Simulation summary

According to r²SCAN+rVV10, a Cl atom (in Cl3HTa; bonded to Ta; Cl-Ta 2.25 Å) of the adsorbed product of the step O-TaCl4* + SiH4 → O-TaHCl3* + SiH3Cl (earlier: TaCl5 binds at O-H and loses Cl as HCl) on α-cristobalite SiO2(101) slab with single (Q3) silanols at a coverage of 4.9 nm⁻² (coverage 0.61 per nm²) (remark: the product may have lower forms) has a vertical distance above the highest heavy atom of the adsorbate-free surface of 2.4 Å. According to DD-r²SCAN, the Cl(Si) defect in silicon (Si) (in its lowest form at each charge) has a lowest eigenvalue of the elastic dipole tensor in charge state 0 (positive for lattice expansion) of 5.9 eV, an intermediate principal elastic dipole component, charge 0 (sign convention: positive = expansive) of 6.4 eV and a largest eigenvalue of the defect force-dipole tensor at charge 0 (positive when the defect expands the lattice) of 10.9 eV. According to r²SCAN on HSE06 geometries, the La(Al) defect in α-alumina (charge +2, spin 1, about C1 symmetry, nucleus: O with 3 Al at 1.87 to 1.95 Å, 1 O at 2.12 Å and 1 La at 2.22 Å, 2.12 Å from the atom with the most spin) has a quadrupolar coupling constant χ of oxygen-17 of -4.30 MHz and a local spin population from Voronoi analysis of 0.314 electrons. According to r²SCAN, the four-layer cubic inclusion on (0001) in zirconium (Zr) in P63/mmc (both faces together) (remark: not checked against measurements) has a planar fault energy of 483 mJ/m² and an unrelaxed fault energy of 487 mJ/m². According to HSE06 on r²SCAN geometries, an O atom (bonded to 3 Ga; 3.20 Å from the defect) at an O vacancy (charge +2; the missing O was bonded to 2 In, 1 Ga and 1 Zn; nearest metals In at 2.4 Å, In at 2.5 Å, Zn at 2.5 Å, Ga at 2.9 Å and Ga at 3.4 Å) in non-crystalline InGaZnO4 formed by cooling at 3 kelvin per picosecond (remark: such values missed their lab check; a learned potential made the glass) has a ¹⁷O quadrupole coupling C_Q (eQV_zz/h) of 6.29 MHz. At the r²SCAN level, carbon (C) in Fd-3m (in tension along [100], other stresses relaxed) (remark: this method missed its lab check) shows a theoretical tensile strength, taken at the first true-stress peak of 214.0 GPa and an ideal strength to Young's modulus ratio of 0.196. According to HSE06-D3(BJ)//r²SCAN+rVV10, the reaction Mg(OH)* + Cl* → Mg vacancy + MgCl(OH)(g) at a top Mg atom (originally bonded to 5 Cl) on MgCl2 (10-14) (1.56 nm² cell) (remark: not checked against measurements) has an energy change on desorption of the etch product of 4.26 eV. At the r²SCAN+rVV10 level, antipolar orthorhombic (Pbca) Hf0.5Zr0.5O2 with V on 12.5% of the cation sites and N on 6.25% of the anion sites (stress-free, one quasi-random Hf14Zr14V4O60N4 cell) shows an effective coordination of V atoms of 3.6, a d_mean(V), bond length of 1.846 Å, an effective coordination of Hf atoms of 6.8, a d_mean(Hf), bond length of 2.130 Å, an effective coordination of Zr atoms of 6.8 and a d_mean(Zr), bond length of 2.144 Å.